Calculated properties

Calculations on BaPd3Si5 (R3m) with r2SCAN yield a volume per atom of 19 Å3/atom.

With r2SCAN, we obtain for Li2P3SSc3 (P4/mmm) a mass per unit volume of 2.90 g/cm³, a signed distance to the hull of all other phases (positive above) of 50 meV/atom and a Fermi-level density of states of 0.07 per eV per atom.

With r2SCAN+rVV10, we obtain for the (01-12) facet of Mn4NbZr (R3m) a γ_surf of 2.4 J m⁻².

With r2SCAN+U, we obtain for Sr2CoGaO5 (Cc) an enthalpy of formation of -2.4 eV per atom.

Calculations on Co2Ni (Fd-3m) with r2SCAN yield a shear modulus of elasticity of 81 GPa and an E of 215 GPa.

With r2SCAN, we obtain for the (0001) facet of H2O3Si2 (P321) a valence band maximum below the vacuum level of 7.9 eV.

With r2SCAN, we obtain for Fe10Ge2Y (Immm) a net spin moment of 1.9 μ_B/atom.

With r2SCAN, we obtain for MgOTa (Cm) a computed electronic band gap of 0.0 eV.

Calculations on CrO8V3 (P-1) with r2SCAN+U yield an energetic preference for ferromagnetism over the lowest-lying alternative ordering of 7 meV per magnetic atom.

With r2SCAN, we obtain for the (01-15) surface of Mn2Co3Ge (R-3m) a γ_surf of 1.9 J m⁻².

Calculations on Cu4Si3 (R-3m) with r2SCAN yield a mass per unit volume of 5.74 g/cm³, a signed distance to the hull of all other phases (positive above) of 70 meV/atom, an E_coh per atom of 4.21 eV per atom and a Fermi-level density of states of 0.17 per eV per atom.

Calculations on AgF3H2 (C2/c) with HSE06 yield a computed electronic band gap of 4.3 eV.

Calculations on anti-bixbyite Be3P2 with r2SCANh yield a net spin moment of 0.0 μ_B/atom.

Calculations on CoLi3O6Rh2 (C2/m) with r2SCAN+U yield a mass per unit volume of 5.91 g/cm³.

Calculations on Ba2OTe (P4/nmm) with r2SCAN+rVV10 yield a net spin moment of 0.0 μ_B/atom.

With r2SCAN, we obtain for N6SiW3 (P2_1) a net spin moment of 0.0 μ_B/atom.